formula & space group & system & functional & result \\
\hline
CaBr2 & Pnnm & on the lattice of CaCl2 & PBE0@PBE & computed energy gap 6.54 eV \\
HfAu2Al & Fm-3m & - & PBEsol & Poisson's ratio ν$_H$ in the Hill approximation 0.424; polycrystalline longitudinal elastic wave velocity v$_l$ 3.685 km/s; v$_t$ (polycrystal) 1.336 km/s; Debye temperature derived from elastic moduli 174.2 K \\